Simulation summary

(0001)-oriented α-Al2O3 with its surface hydroxylated to 15.3 bridging OH per nm², O atom (in CH3O3S; bonded to S; accepting 2 H bonds from O; one of 2 alike) of the adsorbed product of the step OH* + MeSO3H → O3SMe* + H2O, areal coverage of 0.73 per square nanometer by r2SCAN+rVV10 (remark: the product may have lower forms) → bonded O–S distance 1.45 Å, min. accepted H-bond length (H···A, donor O) 2.14 Å, vertical position with respect to the top non-H surface atom prior to adsorption 2.3 Å
hydroxylated α-cristobalite SiO2(101) (single silanols, 4.9 OH/nm²), O atom (in CH3O3S; bonded to S) of the adsorbed product of the step OH* + MeSO3H → O3SMe* + H2O, areal coverage of 0.61 per square nanometer by r2SCAN+rVV10 (remark: the product may have lower forms) → bonded O–S distance 1.42 Å, vertical position with respect to the top non-H surface atom prior to adsorption 2.2 Å